* TaNb2Si3Ge3 [C2]: SevenNet-l3i5 (machine-learned potential) formation energy from the elements -0.40 eV/atom
* Sr2Pd4As3 [I-4m2]: SevenNet-l3i5 (machine-learned potential) volume per atom 21.5 Å3/atom
* Ti8AgPdZn2 [I4/mmm]: r2SCAN formation energy from the elements -0.22 eV/atom
* zirconium orthogermanate [P4/nbm], biaxially strained by +1% in the (001) plane: rigid-ion Morse (force field) E_strain 3.381 meV per atom, average in-plane normal stress (+ tensile, − compressive) 5.103 GPa
* Zr2WTi2C5 [R-3m]: HSE12s volume per atom 11.1 Å3/atom
* Na2LiSbSe4 [I-4]: HSE06 (remark: doubtful: two programs disagree under PBEsol) length of lattice vector c 8.896 angstrom
* Pb4Cu4TeSSe4 [P-1]: HSE06 calculated smallest valence-to-conduction band gap at the same k-point 0.791 eV
* Ru4Co2PtNi [Amm2]: PBEsol electronic DOS in a window of about ±0.2 eV centered on the Fermi energy 1.308 states/eV per atom, spin polarisation of the electronic states near the Fermi level 1.46 %, GH 126.2 GPa, Young's modulus E in the Hill approximation 330.3 GPa, largest atomic spin magnetic moment 1.195 μB, νH 0.309
* LaRhPdSbAs [P4/nmm], biaxially strained by -3% in the (001) plane: r2SCAN out-of-plane strain normal to (001) 3.373 %
* powellite (calcium molybdenum oxide): PET-MAD-S 1.6 (machine-learned potential) bulk elastic modulus 84 GPa; vs measured: bulk modulus = 81.5 GPa (powellite (scheelite type), K' fixed at 4, high-pressure X-ray diffraction)
* CaMgCu2Sb2 [P-3m1]: LDA calculated band gap Eg 0.00 eV
* BaRuPF [P4/nmm], +2% axial strain in the [100] direction: PET-MAD-S 1.6 (machine-learned potential) E_strain 2.844 meV per atom, stress along the uniaxial loading direction (positive for tension) 2.373 GPa
* CeLaCd3Pb3 [P-4m2], biaxially strained by +2.4% in the (100) plane: r2SCAN length of lattice vector c 9.799 angstrom, ρ_calc 9.243 g/cm^3, mean nearest-neighbour (NN) spacing 3.342 angstrom, minimum distance from Pb to its nearest neighbors 3.340 angstrom, longest Pb–neighbour distance in the first coordination sphere 3.524 angstrom, out-of-plane strain normal to (100) -2.391 %
* elemental phosphorus [Pmna]: mTASK calculated band gap Eg 0.00 eV; vs measured: P (black phosphorus): band gap = 0.3 eV (layered)
* NiCo6Ge [P-6m2]: PBEsol+SOC net magnetization 1.15 μ_B/atom
* ordered Ba0.5Sr0.5Cd [R3m], with the lattice vectors of BaSrZn2: HSE06 electronic DOS in a window of about ±0.2 eV centered on the Fermi energy 0.890 states/eV per atom, ⟨vF⟩ 3.550 10⁵ m/s
* Cr3Co [Pm-3n], -0.8% axial strain in the [001] direction: HSEsol calculated band gap Eg 0.00 eV
* TiW2O8 [P-3m1], with the lattice vectors of ZrW2O8: rev-vdW-DF2 harmonic mean of the directional hole effective masses 4.007 m_0
* Hg2Zn2STe3 [Pmmm]: MACE-MPA-0 (machine-learned potential) formation energy from the elements -0.09 eV/atom
* Hf3Nb3Pt2 [Pmm2], -1.5% uniaxial strain along [010]: r2SCAN calculated band gap Eg 0.00 eV
* CaMgC2N4 [R-3m]: PBEsol electron effective mass m* 0.82 m_0
* MnSeSN3Cl2 [P-1]: r2SCAN+rVV10 net magnetization 0.25 μ_B/atom
* AgTiSnS4 [Imma]: PBEsol+DMFT largest local d moment surviving at long times in the paramagnet 0.226 μB, largest unscreened (instantaneous) d-shell local moment 1.485 μB, mass enhancement m*/m 1.186
* titanium nitride bromide [R-3m]: DSH calculated band gap Eg 1.90 eV